Computed values

PBEsol run on BaPd4SnP2 (space group P4/mmm), neutral P-on-Pd antisite defect (PPd), 32-atom cell finished: DOS near EF (about ±0.4 eV) = 0.524 states/eV per atom
vdW-DF2 run on NbMn8Ru3 (space group P3m1) finished: DOS near EF (about ±0.4 eV) = 1.181 states/eV per atom
r2SCAN run on WPt14Pd (space group P4/mmm), neutral Pd-on-Pt antisite defect (PdPt) (site 3 of 5), 32-atom cell finished: DOS near EF (about ±0.4 eV) = 1.162 states/eV per atom
HSE06 run on ordered Zr1.5Ti1.5Au (space group Pmm2), neutral Ti-on-Zr antisite defect (TiZr) (site 1 of 2), 32-atom cell finished: DOS near EF (about ±0.4 eV) = 0.670 states/eV per atom
PBEsol run on Zr4AlIn (space group Amm2) finished: DOS near EF (about ±0.4 eV) = 0.956 states/eV per atom, shear modulus (VRH average) = 53.20 GPa, Hill-averaged Young's modulus = 137.3 GPa, enthalpy of mixing ΔH_mix from the P63/mmc end members Zr2In and Zr2Al = 8.978 meV/atom, polycrystalline Poisson's ratio ν (Hill average) = 0.291, longitudinal sound velocity vl (polycrystalline) = 5.174 km/s
BEEF-vdW run on In2GaP2As (space group P-3m1) finished: DOS near EF (about ±0.4 eV) = 0.495 states/eV per atom
HSE06 run on La8As3PSe4 (space group R-3m), Se-site Cl (ClSe) (site 1 of 2), 1 in 8 finished: DOS near EF (about ±0.4 eV) = 0.356 states/eV per atom
HSE06 run on Ta2TiC3 (space group P-3m1) finished: DOS near EF (about ±0.4 eV) = 0.254 states/eV per atom
optB88-vdW run on MoSi2-type Cr2Al finished: DOS near EF (about ±0.4 eV) = 0.788 states/eV per atom
r2SCAN run on RuCo6 (space group R-3m), Ni substituting for Ru, 14.3% Ni finished: DOS near EF (about ±0.4 eV) = 0.820 states/eV per atom, near-EF spin polarization = -49.39 %, net spin magnetization integrated over the cell = 84.13 Bohr magnetons, largest atomic spin magnetic moment = 2.017 Bohr magnetons
LDA run on Ca2MgAu (space group P4/mmm), neutral Mg-site vacancy (VMg), 32-atom cell finished: DOS near EF (about ±0.4 eV) = 0.713 states/eV per atom
PBEsol run on NbIr (space group P4/mmm), Nb-site Al (AlNb), 12.5% Al finished: DOS near EF (about ±0.4 eV) = 0.632 states/eV per atom
r²SCAN+rVV10+SOC run on SrCu12 (space group C2/m) finished: DOS near EF (about ±0.4 eV) = 0.313 states/eV per atom
r2SCAN run on TiNb2WC2 (space group Pm), neutral C-site vacancy (VC) (next to 2 Nb, 1 Ti and 3 W), 24-atom cell finished: DOS near EF (about ±0.4 eV) = 0.591 states/eV per atom
optB88-vdW run on HfZr3SeTe7 (space group Pm), S substituting for Te (site 5 of 7), 1 in 14 finished: DOS near EF (about ±0.4 eV) = 0.252 states/eV per atom
PBEsol run on Y2Pt4NiGa3 (space group C222), Ga-site Al (AlGa) (8-fold site), 1 in 9 finished: DOS near EF (about ±0.4 eV) = 0.544 states/eV per atom
MVS run on Au3Sb2 (space group P21/c) finished: DOS near EF (about ±0.4 eV) = 0.334 states/eV per atom
vdW-DF3-opt2 run on Ru2Ni3Al2Si3 (space group Amm2) finished: DOS near EF (about ±0.4 eV) = 0.323 states/eV per atom
HSE06 run on Pt9ZnSn2 (space group P4/mmm) finished: DOS near EF (about ±0.4 eV) = 0.435 states/eV per atom
LDA run on NiPd2Fe (space group P4/mmm) finished: DOS near EF (about ±0.4 eV) = 1.091 states/eV per atom, near-EF spin polarization = -60.25 %, largest atomic spin magnetic moment = 3.043 Bohr magnetons
r2SCAN run on Hf2NbC3 (space group I4/mmm), neutral Hf-site vacancy (VHf), 30-atom cell finished: DOS near EF (about ±0.4 eV) = 0.221 states/eV per atom
HSE06 run on ordered Y4Ge2.5Sn0.5 (space group I-4) finished: DOS near EF (about ±0.4 eV) = 0.342 states/eV per atom, shear modulus (VRH average) = 45.24 GPa, Hill-averaged Young's modulus = 111.5 GPa, stiffness matrix element C11 = 148.8 GPa, stiffness matrix element C12 = 28.12 GPa, stiffness matrix element C13 = 28.82 GPa
HISS run on fct CoPt, Pt-site Y (YPt), 1 in 16 (remark: doubtful: it relaxed to a cell whose proportions differ from the given one's by over 8%) finished: DOS near EF (about ±0.4 eV) = 0.273 states/eV per atom, near-EF spin polarization = -34.85 %, net spin magnetization integrated over the cell = 42.84 Bohr magnetons, largest atomic spin magnetic moment = 2.580 Bohr magnetons
r²SCAN+rVV10 run on Hf2TiCrN4 (space group I-4m2), Cr-site W (WCr), 1 in 4 finished: DOS near EF (about ±0.4 eV) = 0.381 states/eV per atom, near-EF spin polarization = 15.45 %, largest atomic spin magnetic moment = 2.800 Bohr magnetons